First-principles data

r2SCAN predicts that TiGaGe (space group Cmcm) has a mean atomic volume of 15.8 A^3/atom. r2SCAN+rVV10 shifted to the HSE06 gap predicts that Fr5ClF4 (space group C2/m) has a direct absorption edge (α = 1 μm⁻¹) of 6.03 eV, a theoretical onset energy in excess of the band gap Eg of 0.16 eV, a direct absorption edge (α = 10 μm⁻¹) of 7.15 eV, an α_dir(589 nm) of 0.00 per μm and an ideal PCE at 0.5 μm absorber thickness (direct transitions only) of 0.0 %. r2SCAN+rVV10 predicts that C7H7N2NdO8 (space group P-1) has a number of electrons in occupied 2p states per N atom of 3.5, an occupied N 2p band center relative to the valence band maximum of -4.00 eV, a number of electrons in occupied 1s states per H atom of 0.5 and an occupied H 1s band center relative to the valence band maximum of -6.09 eV. r2SCAN gives Ba2CuAu (space group Pmc21) (remark: metallic, and in good metals electrons carry most of the heat) a carrier thermal conductivity at room temperature according to the Wiedemann–Franz law of 11 W/m-K, a K/G of 2.15, a P-wave velocity VP of 2.50 km s⁻¹, a transverse acoustic velocity of 1.34 km s⁻¹, a vm of 1.50 km s⁻¹, a Debye temperature TD of 139 K and a minimum lattice thermal conductivity κ_min of 0.28 W/m-K. r2SCAN + SOC predicts that Co4Al (space group I4/m) has a mL(Co) with spins along the c direction of 0.063 μ_B and an orbital moment of Co for a-axis magnetisation of 0.063 μ_B. r2SCAN predicts that Gd3Bi5O12 (space group I-43m) has a Nv at room temperature of 1.3e+20 cm⁻³, a separation of the two highest valence bands in the VBM spin channel of 0.00 eV and a splitting between the highest spin-up and highest spin-down valence states of 0.04 eV. r2SCAN predicts that Y4GePS2 (space group P2/m) has a C11 of 154 GPa, a C12 of 42.2 GPa, a C13 of 52.1 GPa, a C22 of 159 GPa, a C23 of 54.9 GPa and a C33 of 147 GPa. r2SCAN gives Sr4CaMg2 (space group R-3m) an interband contribution to ε2 at 3 eV of 3.4 and an interband contribution to ε2 at 5 eV of 2.1. r2SCAN predicts that CsNb(PO4)2 (space group C2/m) has a conduction-band effective mass along b of 0.74 m₀, an effective electron mass in the a direction of 2.3 m₀ and an effective electron mass along c* of 37 m₀. r2SCAN gives FeNi2PdPt (space group P21/m) an average volume of iron atoms by Bader partitioning of 10.1 Å³, an average volume of nickel atoms by Bader partitioning of 11.1 Å³, an average volume of palladium atoms by Bader partitioning of 14.7 Å³ and an average volume of platinum atoms by Bader partitioning of 17.2 Å³. r2SCAN gives LaEu2TaO6 (space group C2/m) a ΔHf of -3.33 eV/atom. r2SCAN+U+rVV10 predicts that K2CuMnCl5 (space group Cmc21) has a largest on-site spin moment (sphere-integrated) of 4.46 μ_B, an average spin splitting within 1 eV below the valence band maximum of 0.001 eV, an avg. spin splitting (CBM to CBM + 1 eV) of 0.001 eV and an altermagnetic stabilisation energy, min E_other − min EAM of -0.1 meV per magnetic atom. r2SCAN predicts that La2PtP2 (space group P63/mmc) has a DOS at the Fermi level of 0.22 per eV per atom. r2SCAN+rVV10 predicts that Ba3Pd2As3 (space group Cmcm) (remark: metallic, and in good metals electrons carry most of the heat) has a K/G of 1.95, a P-wave velocity VP of 3.77 km s⁻¹, a transverse acoustic velocity of 2.08 km s⁻¹, a vm of 2.32 km s⁻¹, a Debye temperature TD of 230 K and a minimum lattice thermal conductivity κ_min of 0.49 W/m-K. r2SCAN gives BaCuAl (space group Pnma) a ΔHf of -0.11 eV/atom. r2SCAN+rVV10 predicts that CdSb (space group Pbca) has an energy offset between the first and second valence bands of 0.00 eV.